Calculated properties

crystal & system & functional & remark & result \\
\hline
amorphous MgSiO3 & reaction Mg-O + H2 → Mg-H + H-O of one molecule with one Mg-O bond, at one 2.01 Å bond picked for a low transition state, with the attacked Mg bonded to 4 O, and the leaving O to 1 Si and 3 Mg at angles of 88°, 91° and 122° to the bond, in the product & r2SCAN+rVV10 & a learned potential made the glass; other bonds change too & Mg–O distance for the scissile bond (attacked to departing atom) 3.46 Å; Mg(attacked)–H(attacking, from the molecule) distance 1.82 Å; H(attacking)–H(transferred) distance 3.29 Å; d(O_leaving–H_transferred) 0.98 Å \\
the gas-phase protolysis NiCl2 + (CH3)2NNH2 → Ni(CH3N(CH3)NH)Cl + HCl & - & collision-limit rate theory on r2SCAN-D4//ωB97X-D3(BJ) & the same calculation in ωB97M-V missed its lab check on rates; no saddle was found, and the real rate may be far lower; a ground state's spin is unsure; the pair may be trapped as a complex & decadic logarithm of an upper limit on the reaction rate constant in cm³ per molecule per second at 100 °C in the high-pressure limit -13.4; decadic logarithm of an upper limit on the reaction rate constant in cm³ per molecule per second at 200 °C in the high-pressure limit -12.5; decadic logarithm of an upper limit on the reaction rate constant in cm³ per molecule per second at 300 °C in the high-pressure limit -11.9; decadic logarithm of an upper limit on the reaction rate constant in cm³ per molecule per second at 400 °C in the high-pressure limit -11.5 \\
the gas-phase oxygen transfer IrCl(CO)3 + N2O → IrOCl(CO)3 + N2 & - & CCSD(T)//ωB97X-D3(BJ) & the same calculation in ωB97M-V missed its lab check on transition metals' reaction enthalpies; a species has a lower, rearranged form & ΔH$_r$(T = 298 K) -26.5 kJ mol⁻¹ \\
AlSb (F-43m) with Te on 6.25% of the Sb sites (1.1×10²¹ cm⁻³) & periodic array of neutral dopants, at the undoped r2SCAN+rVV10 lattice, no spin-orbit coupling & HSE06 on r2SCAN geometries & not checked against measurements & L-valley offset from the conduction band edge in the undoped material 0.191 eV; change with doping in the height of the L valley above the conduction band edge -0.003 eV; conduction valley offset ΔE$_Γ$ from the band edge (undoped host) 0.524 eV; Δ(E$_Γ$ − E$_c$) of the Γ conduction valley on doping -0.069 eV \\